{"formula": "C4H7N3Se2", "sg": "P21/c", "xc": "HSE06+D3", "mean distance from the Se site to its first shell of neighbours [Å]": 1.849}
{"formula": "ZnCdSe4", "sg": "P21/c", "xc": "DFT-PBEsol", "mean distance from the Se site to its first shell of neighbours [Å]": 2.388}
{"formula": "C6N6Se3", "sg": "P21/m", "xc": "rVV10", "mean distance from the Se site to its first shell of neighbours [Å]": 1.912}
{"formula": "ZnWSe4", "sg": "P2/c", "xc": "DFT-PBEsol", "mean distance from the Se site to its first shell of neighbours [Å]": 2.506}
{"formula": "W2AlInSe8", "sg": "Cm", "xc": "DFT-r2SCAN", "mean distance from the Se site to its first shell of neighbours [Å]": 2.597}
{"formula": "Mg3Nb2Se8", "sg": "C2/m", "xc": "DFT-HSE06", "mean distance from the Se site to its first shell of neighbours [Å]": 2.616}
{"formula": "CaNb2Se6", "sg": "C2/m", "xc": "DFT-r2SCAN", "mean distance from the Se site to its first shell of neighbours [Å]": 2.540}
{"formula": "Hf2MnSe4", "sg": "C2/m", "xc": "DFT-r2SCAN", "mean distance from the Se site to its first shell of neighbours [Å]": 2.686}
{"formula": "BaAl4Se7", "sg": "C2/c", "xc": "DFT-r2SCAN", "mean distance from the Se site to its first shell of neighbours [Å]": 2.392}
{"formula": "C5FeSe5", "sg": "C2/c", "xc": "r²SCAN+rVV10", "mean distance from the Se site to its first shell of neighbours [Å]": 1.685}
{"formula": "W5Se8", "sg": "C2/m", "xc": "DFT-r2SCAN", "mean distance from the Se site to its first shell of neighbours [Å]": 2.596}
{"formula": "Lu2Si2Se7", "sg": "C2/m", "xc": "DFT-r2SCAN", "mean distance from the Se site to its first shell of neighbours [Å]": 2.264}
{"formula": "CsLaCdSe3", "sg": "Cmcm", "case": "on the lattice of CsLaCdTe3", "xc": "DFT-HSE06", "remark": "doubtful: the result may have an error that comes from the set-up or the analysis", "mean distance from the Se site to its first shell of neighbours [Å]": 2.878}